| formula | theory | ideal work of separation (W_sep) [J/m2] | d_min (film–substrate) [Å] | Φ(SrHg) − Φ(TiH2) [eV] |
|---|---|---|---|---|
| SrHg(110)/TiH2(101) interface | r2SCAN+rVV10 | 1.21 | 2.26 | -1.34 |